## Cu adatom on Cu(111), 1.5% biaxial tension
GGA-PBEsol results
remark: the same calculation in r2SCAN+rVV10 missed its lab check on metal adatoms
adatom adsorption energy, E_ads = E(slab+atom) − E(slab) − E(atom): -3.125 eV